First-principles data

With r2SCAN+D3(BJ), we obtain for the point defect C_{P} (next to 3 Al and 1 In) in In5AlP2As4 (P3m1) (on 1 of 8 sublattice sites) a substitutional energy of 3.59 eV. Calculations on Sn substituting for Al in In5AlAs6 (C2) (1 in 4) with r2SCAN+D3(BJ) (remark: doubtful: it includes the strain energy of another functional's geometry) yield a substitutional energy of 1.49 eV. With r2SCAN, we obtain for the point defect Mn_{Ni} in Rh3NiZn4 (P4/mmm) (on 1 of 4 sublattice sites) a substitutional energy of 0.07 eV. Calculations on the point defect Pt_{Al} in Ta3AlC2 MAX phase (on 1 of 8 sublattice sites) with PET-OMat-S (machine-learned potential) yield a substitutional energy of -0.31 eV. Calculations on the point defect Sb_{Si} (4-fold site) in Mo2CoNiSi2 (R3m) (on 1 of 8 sublattice sites) with vdW-DF2 (remark: doubtful: it includes the strain energy of another functional's geometry) yield a substitutional energy of 0.89 eV. Calculations on the point defect Mo_{Rh} in L12 TaRh3 (on 1 of 24 sublattice sites) with PET-OMat-S (machine-learned potential) yield a substitutional energy of 1.20 eV. With r2SCAN+rVV10, we obtain for Fe substituting for Ru in V2Ru (I4/mmm) (1 in 9) a substitutional energy of 1.19 eV. Calculations on the point defect Te_{Se} in chalcopyrite AgAlSe2 (on 1 of 16 sublattice sites) with r2SCAN yield a substitutional energy of 0.73 eV. Calculations on the point defect Ti_{Ta} in Ta4CuGa (P4/mcc) (on 1 of 16 sublattice sites) with PBEsol yield a substitutional energy of -0.16 eV. Calculations on F substituting for O (site 1 of 3) in Sr4Fe4O11 (Cmmm) (1 in 22) with HSE06 (remark: not the ground state) yield a substitutional energy of -1.73 eV. With MACE-MPA-0 (machine-learned potential), we obtain for the point defect Mo_{Cr} in cubic Laves phase TaCr2 (on 1 of 16 sublattice sites) a substitutional energy of 0.31 eV. Calculations on Ni substituting for Co in ScHfRuCo (F-43m) (1 in 8) with SevenNet-l3i5 (machine-learned potential) yield a substitutional energy of -0.21 eV. With r2SCAN, we obtain for the point defect In_{Ge} (site 3 of 3) in Y2Pt3AlGe4 (P-4m2) (on 1 of 16 sublattice sites) a substitutional energy of 0.87 eV. With r2SCAN, we obtain for the point defect As_{N} (site 6 of 6) in YTa3N6 (P21/m) (on 1 of 24 sublattice sites) (remark: doubtful: the cell isn't fully relaxed) a substitutional energy of 4.59 eV. Calculations on the point defect Cu_{Ag} (6-fold site) in Ag2S (Cmcm) (on 1 of 16 sublattice sites) with AM05 (remark: doubtful: it includes the strain energy of another functional's geometry) yield a substitutional energy of -0.06 eV. With rVV10, we obtain for Cd substituting for Sb in SnSbAs2 (R3m) (1 in 7) a substitutional energy of 0.16 eV.